First-principles data

Q: What does rev-vdW-DF2 give for ScPS₂ [Cm, No. 8]?
A: The V/N is 22.9 Å³ per atom.

Q: What does r2SCAN give for aluminum arsenide (AlAs) [P4₂/mnm, No. 136]?
A: The enthalpy of formation is -0.56 eV/atom.
Experimentally, AlAs (F-43m) has a formation enthalpy of -27.8 kcal/mol (298 K).

Q: What does HSE06 give for rutile-type iridium oxide (+1.12% shear strain between [100] and [001])?
A: The D(E) averaged from about 0.2 eV below to about 0.2 eV above EF is 0.375 states/eV per atom, the strain energy is 0.523 meV atom⁻¹ and the shear stress component is 1.428 GPa.

Task: estimate the r2SCAN+rVV10 result for Zr₂Pt₂GaAs [I4̄2d, No. 122].
Answer: calculated minimum vertical band gap 1.272 eV

Task: estimate the r2SCAN result for Ca2BiSbO6 [R-3] (on the lattice of Ba2BiSbO6) (remark: without LO-TO splitting).
Answer: highest-frequency Γ mode without LO–TO splitting 580 cm^-1

Task: estimate the MACE-MPA-0 (machine-learned potential) result for NaIrSSe [R3m, No. 160].
Answer: enthalpy of formation -0.45 eV/atom

Task: estimate the HSE06 result for SrYAu₂Ga₂ [P3̄m1, No. 164].
Answer: V/N 23.1 Å³ per atom

Task: estimate the EAM (force field) result for Pt3Ni2Au [P4/mmm].
Answer: elastic modulus C44 59.69 GPa, Poisson's ratio (Voigt–Reuss–Hill average) 0.400, polycrystalline P-wave velocity 3.796 km s⁻¹, aggregate shear-wave velocity VS 1.548 km s⁻¹ and elastic-constant Debye temperature TD 217.7 K

Task: estimate the LDA result for BaCaW2O8 [I-4] (remark: doubtful).
Answer: hole effective mass (harmonic mean over directions) 2.252 mₑ

Q: What does MACE-MPA-0 (machine-learned potential) give for CaCuPN [P4/nmm, No. 129]?
A: The elastic modulus C44 is 58.73 GPa, the Poisson's ratio (Voigt–Reuss–Hill average) is 0.275, the polycrystalline P-wave velocity is 6.225 km s⁻¹, the aggregate shear-wave velocity VS is 3.470 km s⁻¹ and the elastic-constant Debye temperature TD is 472.0 K.

Q: What does PET-OMat-S (machine-learned potential) give for Al2ScSn [P4/mmm]?
A: The elastic modulus C44 is 36.70 GPa, the Poisson's ratio (Voigt–Reuss–Hill average) is 0.317, the polycrystalline P-wave velocity is 4.942 km s⁻¹, the aggregate shear-wave velocity VS is 2.556 km s⁻¹ and the elastic-constant Debye temperature TD is 315.3 K.

Q: What does r2SCAN give for Cu₂SiO₃ [Cmc2₁, No. 36] (remark: doubtful)?
A: The total (electronic + ionic) dielectric constant is 6.0.

Q: What does HSE06 give for In₃GaAlAs₅ [R3m, No. 160]?
A: The calculated minimum vertical band gap is 0.659 eV.

Task: estimate the AM05 result for Mo₃Rh [Pm3̄n, No. 223].
Answer: V/N 14.9 Å³ per atom

Q: What does HSE06 give for SrPdPt3Ag [R3m]?
A: The V/N is 18.5 Å³ per atom.

Task: estimate the LAK result for Nb3Ir [Pm-3n].
Answer: D(E) averaged from about 0.4 eV below to about 0.4 eV above EF 0.621 states/eV per atom